First-principles data

Task: estimate the DFT (LDA) result for MoP (molybdenum phosphide) in P6_3/mmc (remark: doubtful: it includes the strain energy of another functional's geometry).
Answer: formation energy per atom -0.73 eV atom⁻¹